Computed values

## SrCaNF (R3m), (11-20) surface, 7.2 Å film
r2SCAN results
E_surf: 1.06 J/m²